{"compound": "Bi2La4O", "space_group": "I4/mmm, No. 139", "method": "r²SCAN+rVV10", "O quadrupolar coupling magnitude [MHz]": 3.82, "highest zero-field quadrupole resonance frequency of the O nuclei [MHz]": 1.14}
{"compound": "BiCaLa2O6", "space_group": "R3, No. 146", "method": "DFT (r2SCAN)", "Bi quadrupolar coupling magnitude [MHz]": 32.1, "highest zero-field quadrupole resonance frequency of the Bi nuclei [MHz]": 5.36}
{"compound": "BaCaPd4Sn2", "space_group": "P-6m2, No. 187", "method": "DFT (r2SCAN)", "Ca quadrupolar coupling magnitude [MHz]": 2.53, "highest zero-field quadrupole resonance frequency of the Ca nuclei [MHz]": 0.542, "principal component of the electric field gradient at the tin site [×10²¹ V/m²]": 17.0, "asymmetry parameter of the electric field gradient at Sn": 0.00}
{"compound": "B2Ba2CuO6", "space_group": "C2/m, No. 12", "method": "r²SCAN+U", "Cu quadrupolar coupling magnitude [MHz]": 32.2, "highest zero-field quadrupole resonance frequency of the Cu nuclei [MHz]": 16.2, "principal component of the electric field gradient at the boron site [×10²¹ V/m²]": 2.72, "asymmetry parameter of the electric field gradient at B": 0.22, "B quadrupolar coupling magnitude [MHz]": 2.67, "highest zero-field quadrupole resonance frequency of the B nuclei [MHz]": 1.34}